DFT results

Ca$_{4}$SnGeP$_{4}$ in Cm, monoclinic by PET-MAD-S 1.6 (machine-learned potential) => E$_{f}$ -0.93 eV/atom
W$_{2}$Mo$_{2}$Te$_{5}$SSe$_{2}$ in Pm, monoclinic by r²SCAN+rVV10 => E$_{f}$ -0.39 eV/atom
ZrMoSe$_{4}$ in Pmmn, orthorhombic by r²SCAN+rVV10 => E$_{f}$ -0.97 eV/atom
Y3GaC in Pm-3m by HSE06 => E$_{f}$ -0.63 eV/atom
MgYZn$_{2}$Hg in I$\bar{4}$m2, tetragonal by SCAN (remark: doubtful: it includes the strain energy of another functional's geometry) => E$_{f}$ -0.42 eV/atom
AgIn2NiBiSb in C2 by MACE-MPA-0 (machine-learned potential) => E$_{f}$ 0.06 eV/atom
Cs$_{2}$SrZn$_{2}$Se$_{2}$S$_{2}$ in C2/m, monoclinic by PET-OMAD-S+D3(BJ) (machine-learned potential) => E$_{f}$ -1.32 eV/atom
Ti2Ag3 in C2/m by SOGGA => E$_{f}$ 0.08 eV/atom